Calculated properties

amorphous indium gallium zinc oxide with an atomic ratio of In:Ga:Zn = 1:2:1, Zn atom (neighbours O at 1.88, 1.93 and 1.93 Å; nearest metal Ga at 3.09 Å; 2.0 Å from the defect) at an O vacancy (charge +1; the missing O was bonded to 1 In, 1 Ga and 1 Zn; nearest metals Ga at 2.0 Å, Zn at 2.0 Å, In at 2.9 Å, Ga at 3.1 Å and Ga at 3.2 Å) | r2SCAN (remark: not checked against measurements; a learned potential made the glass; the isotropic part lacks core polarization; this form is never the stable one in HSE06) | isotropic ⁶⁷Zn hyperfine coupling constant: 105 MHz | smallest-magnitude principal value of the ⁶⁷Zn hyperfine tensor: 97.0 MHz | ⁶⁷Zn hyperfine coupling Ayy (intermediate-magnitude principal value): 99.0 MHz | ⁶⁷Zn hyperfine coupling Azz (largest-magnitude principal value): 118 MHz
a-SiO2 (4.1 OH/nm²), reaction OH* + ethanedithiol → C2H5S2* + H2O (ethanedithiol = 1,2-ethanedithiol), 1.45 nm² cell, gas at 10 Pa | transition-state theory on ωB97M-V//r2SCAN+rVV10 (remark: not checked against measurements; one patch of a glass that a learned potential made; the slab has a lower form) | Ea for desorption of the gaseous product (Arrhenius, 250 °C): 0.51 eV | log10[k_des(product) (s⁻¹)] at 250 °C: 11.2
CHC(CF3)O* → CC(CF3)O* + H* on Rh(111) | harmonic transition-state theory on rev-vdW-DF2 (remark: this method missed its lab check on barriers) | log10(kf/s⁻¹) at 200 °C: 8.6 | log10(kf/s⁻¹) at 300 °C: 9.4 | log10(kf/s⁻¹) at 400 °C: 10.0 | log10 of the reverse reaction rate per site in s⁻¹ at unit coverages and 300 °C: 8.2
substitutional fluorine impurity (F_O) in amorphous InGaZnO4 prepared by melt quenching at 3 K/ps, at an O site originally bonded to Ga at 1.87 Å, Zn at 2.06 Å, In at 2.12 Å | HSE06 (relaxed in HSE06) (remark: a learned potential made the glass; not checked against measurements; one site in one model; includes a lasting rearrangement of the glass) | V_O filling energy per ½F2 (charge 0 vacant, +1 occupied, εF at the CBM, negative if energy is released): -4.50 eV | V_O filling energy per ½F2 (charge +2 vacant, +1 occupied, εF at the CBM, negative if energy is released): -4.74 eV